bare Cu(111), B atom (bonded to 3 Br, and to 3 Cu of the surface) of intact adsorbed BBr3, coverage 1.14 per nm² by RPBE ΔSCF on r2SCAN+rVV10 geometries (remark: its lab check passed, but had no case like this; at best metastable, as a reacted form is lower) -> core-level B 1s binding energy (from the Fermi level, calibrated to one measured line) 191.58 eV
clean Ru(0001), B atom (in BH2; bonded to 2 H, and to 3 Ru of the surface) of the adsorbed product of the step BH3 → BH2* + H*, adsorbate coverage of 0.99 per nm² by r2SCAN ΔSCF on r2SCAN+rVV10 geometries (remark: its lab check passed, but had no case like this; the product may have lower forms) -> core-level B 1s binding energy (from the Fermi level, calibrated to one measured line) 188.42 eV
α-cristobalite SiO<sub>2</sub>(101) with 4.9 Q³ silanols/nm², B atom (bonded to 3 Cl, and to O of the surface) of intact adsorbed BCl3, adsorbate coverage of 0.61 per nm² by r2SCAN ΔSCF on r2SCAN+rVV10 geometries (remark: its lab check passed, but had no case like this) -> core-level B 1s binding energy (from the vacuum level of the adsorbate-free surface, calibrated to one measured line) 198.94 eV